We ran RPBE//r2SCAN+rVV10 on the reaction HCl(g) → HCl(surface, split or whole) on α-Al2O3(0001) bearing 15.3 bridging OH groups per nm², after uptake of 5.8 HCl per nm² (surface unit cell of 1.37 nm²) (remark: not checked against measurements) and found that its cumulative average reaction energy up to this coverage, starting from zero is -0.22 eV and its coverage-averaged reaction energy, 4.4 nm⁻² → this coverage is -0.11 eV. We ran r2SCAN+rVV10 on the reaction OH(surface) + 1/2 F2(g) → F(surface) + 1/2 O2(g) + 1/2 H2(g) on hydroxylated bixbyite In2O3(111) surface bearing 3.4 bridging OH/nm², after 3.4 OH/nm² were substituted by F (surface unit cell of 1.78 nm²) (remark: not checked against measurements) and found that its cumulative average reaction energy up to this coverage, starting from zero is -0.63 eV.